Simulation summary

Within HSE06 on r2SCAN+rVV10 geometries, Ce-doped m-Hf0.5Zr0.5O2 (P21/c), 6.25 cat% Ce (coherent with the (111) plane of the polar phase at -1% biaxial strain, in its own most stable orientation, one SQS supercell (Hf15Zr15Ce2O64)) (remark: not checked against measurements; the monoclinic phase is strongly distorted) is found to have a theoretical E_gap (counting any defect levels) of 4.15 eV. Y:ZrO2 in the antipolar Pbca phase, 6.25 cation% Y, with compensating V_O on 1.56% of O sites (coherent with the (001) plane of the polar phase at 0% biaxial strain, in its own most stable orientation, one SQS supercell (Zr30Y2O63)) was studied in HSE06 on r2SCAN+rVV10 geometries (remark: not checked against measurements), where its theoretical E_gap (counting any defect levels) equals 4.93 eV. Within DD-PBE0 on r2SCAN+rVV10 geometries, a (110) superlattice of perovskite SrTiO3 and BaZrO3 (1 and 1 cation planes in turn, stress-free, space group Fmm2) (remark: not checked against measurements) is found to have a theoretical E_gap of 4.24 eV. Hf0.5Zr0.5O2 with the monoclinic P21/c structure, Y acceptors on 6.25% of the cation sublattice, O-site vacancies (1.56%) providing charge compensation (coherent with the (001) plane of the polar phase at +2% biaxial strain, in its own most stable orientation, one SQS supercell (Hf15Zr15Y2O63)) was studied in HSE06 on r2SCAN+rVV10 geometries (remark: not checked against measurements), where its theoretical E_gap (counting any defect levels) equals 5.23 eV. the 180° domain wall on (11-20) in R3c LiNbO3 (Y domain wall, εxx = εyy = +3% with z along the polar axis) was studied in HSE06 on r2SCAN+rVV10 geometries (remark: not checked against measurements), where its theoretical E_gap (of a single domain, on the supercell's k-mesh) equals 4.93 eV, its theoretical E_gap (with the walls, on the supercell's k-mesh) equals 4.45 eV, its valence band edge relative to the single-domain value equals 0.05 eV and its change in conduction band minimum from the single-domain value equals -0.43 eV. Within HSE06 on r2SCAN+rVV10 geometries, a bilayer of MoSSe (S-Mo-Se from the bottom) on MoSSe (Se-Mo-S from the bottom) in AbA CbC stacking (stacking sequence read from the bottom up, capital letters denote anions) (remark: not checked against measurements) is found to have a theoretical E_gap of 1.47 eV. AlN (wurtzite), Mg content 4.17% and V content 2.08% of cation sites (cell relaxed to zero stress, single Al45Mg2VN48 SQS, lowest-energy polarization inversion path found with no imposed uniformity, 48 f.u.) was studied in HSE06 on r2SCAN+rVV10 geometries, where its theoretical E_gap (at the transition state) equals 2.58 eV. wurtzite AlN with B on 8.33% of the cation sites ((0001) film at -3% biaxial strain, one quasi-random Al44B4N48 cell, lowest unconstrained path found for polarization reversal in 48 formula units) was studied in HSE06 on r2SCAN+rVV10 geometries, where its theoretical E_gap (at the transition state) equals 5.49 eV. polar orthorhombic (Pca21) HfO2 with In on 12.5% of the cation sites and compensating vacancies on 3.12% of the O sites (stress-free, one quasi-random Hf28In4O62 cell, uniform polarization reversal with the polar and spacer layers swapping roles) was studied in HSE06 on r2SCAN+rVV10 geometries, where its theoretical E_gap (at the transition state) equals 5.28 eV. P42/nmc tetragonal ZrO2 containing 6.25% indium and 6.25% tantalum on the metal sites (zero stress, one Zr28In2Ta2O64 special quasirandom structure (SQS)) was studied in DFT-HSE06 (remark: not checked against measurements), where its theoretical E_gap (counting any defect levels) equals 5.54 eV. Within HSE06 on r2SCAN+rVV10 geometries, polar orthorhombic (Pca21) HfO2 with uncompensated vacancies on 3.12% of the O sites (clamped to the polar phase's (111) plane at -2% biaxial strain, in its own lowest orientation, Hf32O62 cell) (remark: not checked against measurements) is found to have a theoretical E_gap (counting any defect levels) of 2.27 eV. a Janus MoSSe monolayer (Se-Mo-S, S facing up) on a single MoSe2 layer in AbA CbC registry (stacking written from the bottom layer up, anion sites capitalized, lattice mismatch fully accommodated by strain) was studied in HSE06 on r2SCAN+rVV10 geometries (remark: not checked against measurements), where its theoretical E_gap equals 1.73 eV. polar orthorhombic HfO2 with Si substituting for 6.25% of the cations (ε = +1% (biaxial), (001) film, Hf30Si2O64 SQS supercell, uniform P reversal along the tetragonal-mediated path) was studied in HSE06 on r2SCAN+rVV10 geometries (remark: the polar phase is strongly distorted; the tetragonal structure is distorted), where its theoretical E_gap (at the transition state) equals 6.11 eV. the head-to-tail 90° domain wall on the (101) plane in Pca21 Hf0.75Zr0.25O2 (a twin that exchanges a and c, by the operation (c,-b,a), cations ordered with one Zr in each 12-atom cell) was studied in r2SCAN+rVV10 (remark: not checked against measurements), where its theoretical E_gap (of a single domain, on the supercell's k-mesh) equals 4.66 eV, its theoretical E_gap (with the walls, on the supercell's k-mesh) equals 4.33 eV, its valence band edge relative to the single-domain value equals 0.30 eV, its change in conduction band minimum from the single-domain value equals -0.04 eV and its size of the potential step across the wall equals 0.23 eV. monoclinic (P21/c) HfO2 with Al on 12.5% of the cation sites and compensating vacancies on 3.12% of the O sites, with the dopants clustered on neighbouring sites (relaxed lattice, Hf28Al4O62 simulation cell) was studied in DFT-HSE06 (remark: not checked against measurements), where its theoretical E_gap (counting any defect levels) equals 5.48 eV. Within DFT-HSE06, the polar Pca2₁ phase of HfO2 with 12.5 cat.% Gd and compensating vacancies on 3.12% of O sites (zero stress, one Hf28Gd4O62 special quasirandom structure (SQS)) (remark: not checked against measurements; 4f levels left out) is found to have a theoretical E_gap (counting any defect levels) of 5.40 eV. an α-PbO2-type (TiO2)_12 cell with 2 × B_Ti and 1 × V_O (lowest-energy configuration found, zero stress, space group P1) was studied in HSE06 on r2SCAN+rVV10 geometries (remark: not checked against measurements; the α-PbO2-type cell's phonons weren't tested), where its theoretical E_gap equals 4.34 eV. Within HSE06 on r2SCAN+rVV10 geometries, zinc-blende-type Zn0.67Mg0.33O alloyed with Y, with cation-site fractions of 8.33% Y and 4.17% compensating vacancies (zero stress, one Zn26Mg16Y4O48 special quasirandom structure (SQS)) (remark: this method missed its lab check) is found to have a theoretical E_gap (counting any defect levels) of 3.07 eV. Pca2₁ ZrO2 with Sr on 3.12% and Mo on 3.12% of the cation sites (zero stress, one Zr30SrMoO64 special quasirandom structure (SQS)) was studied in DFT-HSE06 (remark: not checked against measurements), where its theoretical E_gap (counting any defect levels) equals 3.48 eV. Within r2SCAN+rVV10, monoclinic (P21/c) ZrO2 where La and Ti occupy 6.25% and 3.12% of the cation sites and compensating vacancies occupy 1.56% of the O sites (zero stress, one Zr29La2TiO63 special quasirandom structure (SQS)) (remark: not checked against measurements) is found to have a theoretical E_gap (counting any defect levels) of 3.18 eV. Within HSE06 on r2SCAN+rVV10 geometries, zb-GaN:Mg,Hf with Mg on 25% and Hf on 25% of cation sites (zero stress, one Ga24Mg12Hf12N48 special quasirandom structure (SQS)) (remark: this method missed its lab check) is found to have a theoretical E_gap (counting any defect levels) of 2.66 eV. Within DFT-PBEsol, zb-Al0.83Sc0.17N:Lu with Lu on 4.17% of cation sites (zero stress, one Al38Sc8Lu2N48 special quasirandom structure (SQS)) (remark: the same calculation in HSE06 missed its lab check) is found to have a theoretical E_gap (counting any defect levels) of 2.79 eV. Within HSE06 on r2SCAN+rVV10 geometries, layered hexagonal AlN doped with 16.7 cat% In, held flat (in-plane lattice fixed to that of wurtzite (0001) at -3% biaxial strain, one Al40In8N48 special quasirandom structure) (remark: this method missed its lab check) is found to have a theoretical E_gap (counting any defect levels) of 3.13 eV. the perovskite compound BaTiO3 (Cm phase under 0% (111) epitaxial strain) was studied in DD-PBE0 on r2SCAN+rVV10 geometries (remark: not checked against measurements; functionals give different space groups), where its theoretical E_gap equals 3.84 eV.